ordered CsMg0.5Cd0.5AgS2 in #21 by DFT-HSE06 → heat of formation -0.96 eV atom⁻¹
FeB in #62, spins up-up-down-down by DFT-r2SCAN → total magnetic moment per atom 0.00 μ_B/atom [lab value: FeB (FeB type, Pnma): saturation moment per atom 0.56 μB (bulk magnetic measurements)]
Ni4VSi3 in #35 by OFR2 → mean density of states in a window of roughly ±0.2 eV centred on EF 0.702 states/eV per atom
Cr2MoAu12 in #87 by PET-OMat-S (machine-learned potential) → heat of formation 0.07 eV atom⁻¹
2H beta-GaSe, -1% uniaxial strain along [0001] by rev-vdW-DF2 → median photon energy of the optical transitions 4.303 eV, E_strain 0.387 meV atom⁻¹, stress along the uniaxial loading direction (positive for tension) -0.346 GPa
In2AlSbAs2 in #164 by DFT-r2SCAN → mean density of states in a window of roughly ±0.2 eV centred on EF 0.410 states/eV per atom
C2HgN2Se2 in #12, at 1 GPa by r2SCAN+D3(BJ) → harmonic mean of the directional hole effective masses 0.884 m₀
Pd2AgCu2In in #187, at 16 GPa by MS1 → mean density of states in a window of roughly ±0.2 eV centred on EF 0.344 states/eV per atom
HfSn2PtSe8 in P2/m by r2SCAN+rVV10 → electron effective mass 0.48 m₀
InAlTe2 in Cm by DFT-PBEsol → mean atomic volume 29.5 Å^3/atom
Ti3Ni4Ge4 in #71, +0.5% biaxial strain in the (001) plane by DFT-r2SCAN → cell parameter a 3.797 Å, lattice constant b 6.466 Å, length of lattice vector c 12.36 Å, mass density 7.320 g/cm^3, nearest-neighbor distance averaged over all atoms 2.422 Å, distance from titanium to the closest atom in its first coordination shell 2.637 Å
WAs2 in #140 by rev-vdW-DF2 → heat of formation 0.19 eV atom⁻¹
C8H8O2S2 in #2 by HSE06+D3 → theoretical energy gap 2.06 eV
AuPbTeF in #129 by BEEF-vdW → heat of formation -0.96 eV atom⁻¹
C22H18O2 in P-1 by HSE06+D3(BJ) → theoretical minimum direct energy gap 3.091 eV
MgMn2C in #160 by DFT-r2SCAN → mean density of states in a window of roughly ±0.2 eV centred on EF 0.363 states/eV per atom, Fermi velocity averaged over the Fermi surface 3.272 10⁵ m/s, spin polarisation near the Fermi level -41.48 %, GH 79.93 GPa, aggregate Young's modulus Y (VRH) 192.3 GPa, c11 258.1 GPa